## low-density a-InGaZnO₄ (ρ = 5.24 g/cm³), Zn atom (bonded to 4 O; 3.69 Å from the defect) at interstitial H (charge -1; as H on metal; nearest metals In at 1.8 Å, In at 2.9 Å, Zn at 3.3 Å, In at 3.4 Å and Zn at 3.5 Å)
r²SCAN results
remark: such values missed their lab check; a learned potential made the glass; usually not the lowest form at this charge
⁶⁷Zn NQCC (C_Q): 20.2 MHz
EFG tensor asymmetry: 0.52